Simulation summary

r2SCAN run on interlayer of chlorine (8.2 atoms/nm²) sandwiched between Si-terminated (111) surfaces of fluorite-structure CoSi2, bottom layer named first, in-plane close-packed rows parallel, upper lead aligned with lower lead (remark: this method missed its lab check; an idealized interface; a small or negative work is unsure; a lower structure may exist) finished: work of separation (at the weakest cut) = 0.08 J/m²